Simulation summary

r2SCAN+rVV10//rev-vdW-DF2 predicts that C<sub>2</sub>H<sub>2</sub>* dissociation to 2 CH* on Ir(111) pre-covered with 16.5 Si atoms/nm² (A = 1.03 nm²) (remark: the same calculation in rev-vdW-DF2 missed its lab check on clean surfaces' barriers; the surface itself rearranges; the layer has a lower arrangement that the search missed; the layer is metastable) has an activation barrier from the adsorbed reactant of 1.95 eV.

rev-vdW-DF2 predicts that the surface reaction NO(ads) → N(ads) + O(ads) on Al-terminated RuAl(100) (remark: this method missed its lab check) has an activation barrier from the adsorbed reactant of 0.02 eV.

optB88-vdW//rev-vdW-DF2 gives the loss of one ligand from Ru(acac)2* to give Ru(acac)* + acac* on Ru(10-15) (acac: acetylacetonate) (remark: the same calculation in rev-vdW-DF2 missed its lab check; the barrier may be too low, as DFT didn't follow the whole path) an activation barrier from the adsorbed reactant of 0.30 eV.

rev-vdW-DF2 predicts that the elementary step Al(N(CH<sub>3</sub>)<sub>2</sub>)2(Me-amd)* → Al(N(CH<sub>3</sub>)<sub>2</sub>)2* + Me-amd* on the mixed Al/Ni termination of NiAl(110) (Me-amd: N,N'-dimethylacetamidinate) (remark: this method missed its lab check; the saddle is mainly another motion than the bond's breaking) has an activation barrier from the adsorbed reactant of 0.55 eV and an energy of the transition state relative to the gas-phase reactant of -1.76 eV.